1. CaScBi2 (R-3m), Sb substituting for Bi, 1 in 14: r²SCAN+rVV10+SOC (remark: doubtful: it includes the strain energy of another functional's geometry) ΔE$_{sub}$ -0.4 eV
2. tetragonal Cu$_{4}$ZrS$_{4}$ (I-42m), (001)-oriented surface, film 5.3 angstroms in thickness: DFT-PBEsol electron affinity (EA) 4.0 eV
3. monoclinic Pb$_{3}$Hg$_{3}$SeTe$_{2}$S$_{3}$ (Cm): DFT (r2SCAN) crystallographic density D$_{x}$ 7.372 g/cm³, average distance from each atom to its closest neighbor 2.709 Å, lattice parameter a 15.80 Å, unit-cell edge length b 4.346 Å, c-axis lattice parameter 11.12 Å, β (conventional cell) 102.7 degrees
4. orthorhombic SrPdGa$_{4}$ (Cmcm): DFT (r2SCAN) DOS near E$_{F}$ (about ±0.4 eV) 0.331 states/eV per atom, polycrystalline shear modulus in the Voigt-Reuss-Hill approximation 34.53 GPa, Young's modulus E in the Hill approximation 88.07 GPa, ν$_{H}$ 0.276, v$_{L}$ (polycrystal) 4.084 km/s, S-wave velocity of the polycrystalline material 2.273 km/s
5. BaCuAs (I41md), (110) surface, 9.4 Å film: hybrid DFT (HSE06) calculated lowest direct band-gap energy E$_{dir}$ 1.077 eV
6. tetragonal ordered Ba$_{0.5}$Ca$_{0.5}$Te$_{2}$ (P4/nbm), (100)-oriented surface, film 10.3 angstroms in thickness: DFT (r2SCAN) surface formation energy 0.4 J/m^2
7. δ-chromium metal, Be$_{\mathrm{Cr}}$ (12-fold site), 1/32 substitution: PET-OMat-S (machine-learned potential) ΔE$_{sub}$ 0.0 eV
8. monoclinic ordered HfTaSeTe$_{0.5}$S$_{2.5}$ (Cm): hybrid DFT (HSE06) DOS near E$_{F}$ (about ±0.4 eV) 0.308 states/eV per atom
9. cubic TiIrCoSi (F-43m), (110)-oriented surface, film 10.4 angstroms in thickness: DFT (r2SCAN) (remark: not the ground state) DOS near E$_{F}$ (about ±0.2 eV) 0.314 states/eV per atom, near-E$_{F}$ spin polarization 32.23 %, max. atomic spin moment m$_{s}$ 1.570 Bohr magnetons
10. monoclinic Sr$_{2}$Pd$_{2}$Zn$_{3}$ (C2/m): hybrid DFT (HSE06) DOS near E$_{F}$ (about ±0.4 eV) 0.372 states/eV per atom
11. SnCoGe (F-43m), (110) surface, 14.5 Å film: hybrid DFT (HSE06) calculated electronic band gap 0.0 eV
12. cubic K$_{3}$WS$_{4}$ (I-43m), (001)-oriented surface, film 7.6 angstroms in thickness: WC (remark: doubtful: it includes the strain energy of another functional's geometry) surface formation energy 0.2 J/m^2
13. rhombohedral SrNiCuSi (R3m): DFT (LDA) calculated electronic band gap 0.0 eV
14. monoclinic MgCo$_{2}$V$_{2}$O$_{8}$ (C2/m): DFT (r2SCAN) lattice parameter a 9.888 Å, unit-cell edge length b 5.909 Å, c-axis lattice parameter 5.762 Å
15. orthorhombic ordered Ga$_{0.2}$Al$_{0.8}$N (Immm), (001)-oriented surface, film 21.7 angstroms in thickness: hybrid DFT (HSE06) IP 5.2 eV
16. monoclinic TaMoS$_{3}$Se (Cm): optB88-vdW DOS near E$_{F}$ (about ±0.4 eV) 0.516 states/eV per atom